Formula	Symmetry	Theory	Result
BaNiIrAs2	I-4m2	r2SCAN meta-GGA	n(As 4s) per atom summed over filled states 1.7; centroid of the occupied As 4s PDOS (EF = 0) -11.90 eV; n(As 4p) per atom summed over filled states 4.0; centroid of the occupied As 4p PDOS (EF = 0) -4.23 eV
Na3Cu(CO3)(PO4)	P2_1/m	r2SCAN+U	n(Cu 3d) per atom summed over filled states 9.2; Cu 3d-band center vs. VBM (occupied states) -3.06 eV; n(C 2p) per atom summed over filled states 1.4; C 2p-band center vs. VBM (occupied states) -5.97 eV; n(P 3p) per atom summed over filled states 1.1; P 3p-band center vs. VBM (occupied states) -5.02 eV
KYb(BH4)4	C2/c	r2SCAN meta-GGA	n(B 2p) per atom summed over filled states 2.7; B 2p-band center vs. VBM (occupied states) -1.37 eV; n(H 1s) per atom summed over filled states 0.9; H 1s-band center vs. VBM (occupied states) -2.51 eV
thallium(I) metaphosphate (TlPO3)	P2_1/c	r2SCAN meta-GGA	n(O 2p) per atom summed over filled states 5.0; O 2p-band center vs. VBM (occupied states) -3.06 eV
NaCuCrTe3	P2_1/m	r2SCAN+rVV10	n(Te 5p) per atom summed over filled states 4.6; centroid of the occupied Te 5p PDOS (EF = 0) -2.65 eV
Zn8GaAl2	C2/m	r2SCAN meta-GGA	n(Zn 3d) per atom summed over filled states 10; centroid of the occupied Zn 3d PDOS (EF = 0) -7.91 eV; n(Ga 4s) per atom summed over filled states 1.7; centroid of the occupied Ga 4s PDOS (EF = 0) -6.60 eV; n(Ga 4p) per atom summed over filled states 3.3; centroid of the occupied Ga 4p PDOS (EF = 0) -4.04 eV
SrPtAs2	Cmcm	r2SCAN meta-GGA	n(Pt 5d) per atom summed over filled states 8.9; centroid of the occupied Pt 5d PDOS (EF = 0) -3.92 eV; n(As 4s) per atom summed over filled states 1.8; centroid of the occupied As 4s PDOS (EF = 0) -11.25 eV; n(As 4p) per atom summed over filled states 3.8; centroid of the occupied As 4p PDOS (EF = 0) -3.63 eV
SrNbVO6	P3	r2SCAN meta-GGA	n(Nb 4d) per atom summed over filled states 2.5; Nb 4d-band center vs. VBM (occupied states) -3.02 eV; n(V 3d) per atom summed over filled states 2.9; V 3d-band center vs. VBM (occupied states) -3.14 eV; n(O 2p) per atom summed over filled states 4.9; O 2p-band center vs. VBM (occupied states) -1.80 eV
Y2Co3Ge5	Ibam	r2SCAN meta-GGA	n(Ge 4p) per atom summed over filled states 2.9; centroid of the occupied Ge 4p PDOS (EF = 0) -3.64 eV
Zr2Mn4Ga3C3	C2/c	r2SCAN meta-GGA	n(Ga 4p) per atom summed over filled states 2.4; centroid of the occupied Ga 4p PDOS (EF = 0) -3.80 eV; n(C 2p) per atom summed over filled states 3.4; centroid of the occupied C 2p PDOS (EF = 0) -4.28 eV
Y10Si3Se7	C2/m	r2SCAN meta-GGA	n(Y 4d) per atom summed over filled states 2.1; n(Si 3p) per atom summed over filled states 3.3; centroid of the occupied Si 3p PDOS (EF = 0) -2.08 eV; n(Se 4p) per atom summed over filled states 4.6; centroid of the occupied Se 4p PDOS (EF = 0) -4.85 eV
Cu3(AsF6)F6	Im-3m	r2SCAN meta-GGA	n(F 2p) per atom summed over filled states 5.6; centroid of the occupied F 2p PDOS (EF = 0) -3.91 eV
YZrCo4	F-43m	r2SCAN meta-GGA	n(Y 4d) per atom summed over filled states 2.5; centroid of the occupied Y 4d PDOS (EF = 0) -2.61 eV; n(Zr 4d) per atom summed over filled states 3.1; centroid of the occupied Zr 4d PDOS (EF = 0) -2.46 eV; n(Co 3d) per atom summed over filled states 7.8; centroid of the occupied Co 3d PDOS (EF = 0) -2.27 eV
U2Co3Al	P6_3/mmc	r2SCAN meta-GGA	n(Al 3p) per atom summed over filled states 2.0; centroid of the occupied Al 3p PDOS (EF = 0) -3.00 eV
tantalum(IV) telluride (TaTe2)	C2/m	r2SCAN+rVV10	n(Ta 5d) per atom summed over filled states 4.0; centroid of the occupied Ta 5d PDOS (EF = 0) -2.68 eV; n(Te 5s) per atom summed over filled states 1.8; centroid of the occupied Te 5s PDOS (EF = 0) -11.55 eV; n(Te 5p) per atom summed over filled states 4.2; centroid of the occupied Te 5p PDOS (EF = 0) -3.25 eV
Mg2FeRuGe2	Ibam	r2SCAN meta-GGA	n(Fe 3d) per atom summed over filled states 6.8; centroid of the occupied Fe 3d PDOS (EF = 0) -2.79 eV; n(Ru 4d) per atom summed over filled states 7.6; centroid of the occupied Ru 4d PDOS (EF = 0) -2.60 eV; n(Ge 4s) per atom summed over filled states 1.6; centroid of the occupied Ge 4s PDOS (EF = 0) -9.21 eV
BaSrCu3	P3m1	r2SCAN+rVV10	n(Ba 5p) per atom summed over filled states 6.0; centroid of the occupied Ba 5p PDOS (EF = 0) -14.23 eV; n(Cu 3d) per atom summed over filled states 9.8; centroid of the occupied Cu 3d PDOS (EF = 0) -2.99 eV
Mg14NiCoO16	P4/mmm	r2SCAN+U	n(Ni 3d) per atom summed over filled states 8.2; Ni 3d-band center vs. VBM (occupied states) -2.82 eV; n(Co 3d) per atom summed over filled states 7.2; Co 3d-band center vs. VBM (occupied states) -2.37 eV; n(O 2p) per atom summed over filled states 5.5; O 2p-band center vs. VBM (occupied states) -2.74 eV
Y2CuAu3Al4	P-4m2	r2SCAN meta-GGA	n(Al 3p) per atom summed over filled states 2.5; centroid of the occupied Al 3p PDOS (EF = 0) -3.22 eV
FrMnFeF6	Imma	r2SCAN+U	n(Mn 3d) per atom summed over filled states 5.1; Mn 3d-band center vs. VBM (occupied states) -2.29 eV; n(Fe 3d) per atom summed over filled states 5.5; Fe 3d-band center vs. VBM (occupied states) -7.68 eV; n(F 2p) per atom summed over filled states 5.7; F 2p-band center vs. VBM (occupied states) -5.03 eV
ordered AuI0.25Cl0.75	Cmm2	r2SCAN+rVV10	n(Au 5d) per atom summed over filled states 9.6; Au 5d-band center vs. VBM (occupied states) -3.46 eV; n(I 5p) per atom summed over filled states 5.1; I 5p-band center vs. VBM (occupied states) -2.97 eV; n(Cl 3p) per atom summed over filled states 5.4; Cl 3p-band center vs. VBM (occupied states) -4.37 eV
HfNbNiGe2	C2/m	r2SCAN meta-GGA	n(Ge 4s) per atom summed over filled states 1.3; centroid of the occupied Ge 4s PDOS (EF = 0) -9.83 eV; n(Ge 4p) per atom summed over filled states 3.0; centroid of the occupied Ge 4p PDOS (EF = 0) -4.03 eV
TiNiAl	Amm2	r2SCAN meta-GGA	n(Ti 3d) per atom summed over filled states 2.9; centroid of the occupied Ti 3d PDOS (EF = 0) -1.57 eV; n(Ni 3d) per atom summed over filled states 8.8; centroid of the occupied Ni 3d PDOS (EF = 0) -2.33 eV; n(Al 3p) per atom summed over filled states 2.6; centroid of the occupied Al 3p PDOS (EF = 0) -3.41 eV
Y2Ir7B3	P6/mmm	r2SCAN meta-GGA	n(Y 4d) per atom summed over filled states 2.0; centroid of the occupied Y 4d PDOS (EF = 0) -3.10 eV; n(Ir 5d) per atom summed over filled states 7.9; centroid of the occupied Ir 5d PDOS (EF = 0) -3.56 eV; n(B 2p) per atom summed over filled states 2.5; centroid of the occupied B 2p PDOS (EF = 0) -5.41 eV
Ga2VMoO6	C2/c	r2SCAN+U	n(Mo 4d) per atom summed over filled states 4.0; Mo 4d-band center vs. VBM (occupied states) -2.61 eV; n(O 2p) per atom summed over filled states 5.0; O 2p-band center vs. VBM (occupied states) -3.99 eV
fluorite-type lanthanum dihydride	Fm-3m	r2SCAN meta-GGA	n(La 5d) per atom summed over filled states 2.0; centroid of the occupied La 5d PDOS (EF = 0) -2.73 eV; n(La 4f) per atom summed over filled states 0.1; centroid of the occupied La 4f PDOS (EF = 0) -2.86 eV; n(H 1s) per atom summed over filled states 1.1; centroid of the occupied H 1s PDOS (EF = 0) -4.22 eV
CsRbMoS4	P2_1/m	r2SCAN+rVV10	n(Cs 5p) per atom summed over filled states 6.0; Cs 5p-band center vs. VBM (occupied states) -7.26 eV; n(Rb 4p) per atom summed over filled states 6.0; Rb 4p-band center vs. VBM (occupied states) -9.74 eV; n(Mo 4d) per atom summed over filled states 4.9; n(S 3p) per atom summed over filled states 4.6
C13H14Cl2N2Zn	P2_1/m	r2SCAN+rVV10	n(N 2p) per atom summed over filled states 3.7; N 2p-band center vs. VBM (occupied states) -3.96 eV; n(H 1s) per atom summed over filled states 0.7; H 1s-band center vs. VBM (occupied states) -4.72 eV; n(Zn 3d) per atom summed over filled states 10; Zn 3d-band center vs. VBM (occupied states) -4.27 eV
La2RuPd3As4	P-4m2	r2SCAN meta-GGA	n(La 5d) per atom summed over filled states 2.1; centroid of the occupied La 5d PDOS (EF = 0) -2.80 eV; n(La 4f) per atom summed over filled states 0.2; centroid of the occupied La 4f PDOS (EF = 0) -1.99 eV; n(Ru 4d) per atom summed over filled states 7.4; centroid of the occupied Ru 4d PDOS (EF = 0) -2.21 eV
La3InSi	Fmm2	r2SCAN meta-GGA	n(La 5d) per atom summed over filled states 2.1; centroid of the occupied La 5d PDOS (EF = 0) -1.56 eV; n(La 4f) per atom summed over filled states 0.1; centroid of the occupied La 4f PDOS (EF = 0) -1.08 eV; n(In 5s) per atom summed over filled states 1.2; centroid of the occupied In 5s PDOS (EF = 0) -5.33 eV
RbCuCoBr5	C2/c	r2SCAN+U+rVV10	n(Rb 4p) per atom summed over filled states 6.0; Rb 4p-band center vs. VBM (occupied states) -9.29 eV; n(Cu 3d) per atom summed over filled states 9.5; Cu 3d-band center vs. VBM (occupied states) -2.08 eV; n(Co 3d) per atom summed over filled states 7.3; Co 3d-band center vs. VBM (occupied states) -3.33 eV
C12H16N2O5	P-1	r2SCAN+rVV10	n(C 2p) per atom summed over filled states 2.7; C 2p-band center vs. VBM (occupied states) -4.81 eV; n(H 1s) per atom summed over filled states 0.6; H 1s-band center vs. VBM (occupied states) -5.42 eV; n(O 2p) per atom summed over filled states 4.7; O 2p-band center vs. VBM (occupied states) -3.53 eV